First-principles data

Task: estimate the r²SCAN+rVV10 result for a single aluminum adatom on tantalum (110) subjected to 3% in-plane biaxial compression.
Answer: shortest distance to an Ta atom at the transition state of the lowest-barrier hop 2.63 Å, height h at the TS of the most favorable hop, above the top atom of the clean surface 2.10 Å, Bader charge at the saddle point of the lowest-barrier hop 0.15 e and Hirshfeld spin moment (absolute value) of the diffusing adatom at the top of the lowest hopping barrier 0.00 μ_B